DFT results

YPtGa2 (space group Cmcm) / r²SCAN / theoretical density 9.60 g/cc / energy relative to competing phases -38 meV per atom / cohesive energy E_c 4.89 eV/atom / electronic DOS g(E_F) 0.35 per eV per atom
nickel(II) chloride (space group Pnnm) / r²SCAN+U+rVV10 / ΔE_f -0.98 eV/atom; vs experimental value: NiCl2 (R-3m): formation enthalpy = -305.33 kJ/mol (298.15 K)